Computed values

| compound | system | method | remark | longitudinal surface stress along the 7.22 Å edge of the surface cell (negative if compressive) [N/m] | surface stress f⊥ (perpendicular to the 7.22 Å cell edge, positive for tension) [N/m] | magnitude of the surface stress fxy (x along the 7.22 Å cell edge) [N/m] |
|---|---|---|---|---|---|---|
| free-standing (111) slab of nonpolar orthorhombic (Pbcn) ZrO2 with 4 cation layers | indexed on a 5.0 × 5.6 × 5.2 Å cell, bare | r2SCAN+rVV10 | not checked against measurements; the Pbcn crystal isn't quite a minimum; it may have no barrier to the lower form; only metastable | 2.08 | 1.66 | 0.34 |